{"formula": "wurtzite AlN with Mg on 25% of the cation sites and Ge on 25% of the cation sites", "case": "stress-free, one quasi-random Al24Mg12Ge12N48 cell, single domain", "xc": "hybrid DFT (HSE06)", "remark": "the same calculation in r2SCAN+rVV10 missed its lab check", "piezoelectric modulus d33 [pm/V]": 5.3, "piezoelectric modulus d31 [pm/V]": -2.3, "piezoelectric modulus d15 [pm/V]": -3.1, "d33,f (clamped film, along c) [pm/V]": 3.92}
{"formula": "H-covered Ge(001)-2×1", "case": "reaction H* + H* → H2(g) (recombinative desorption) at neighbouring atoms of two dimers in one row (Ge-H and Ge-H), lateral cell area of 2.56 nm²", "xc": "r2SCAN+rVV10", "transition-state interatomic distance of the H–H bond made in the reaction [angstrom]": 0.91, "TS bond length of the shorter of the two Ge–H bonds that are cleaved [angstrom]": 1.98, "transition-state interatomic distance of the Ge–H bond broken in the reaction, larger of two values [angstrom]": 1.98, "lower-bound estimate of the transition structure's imaginary frequency [cm^-1]": 83}
{"formula": "process e⁻ + Sn(SH)3 → Sn(SH)2 + SH⁻ (dissociative attachment, gas phase)", "xc": "ωB97M-V//ωB97X-D3(BJ)", "remark": "not checked against measurements", "0 K thermochemical threshold energy [eV]": -1.01}
{"formula": "amorphous oxide of In and Ga in the atomic ratio 1:1", "case": "Ga atom (bonded to 4 O at 1.81 to 1.88 Å), pristine, quenched model 2", "xc": "HSE06 on r2SCAN geometries", "remark": "such values missed their lab check; a learned potential made the glass", "⁷¹Ga quadrupolar coupling constant C_Q [MHz]": 15.3}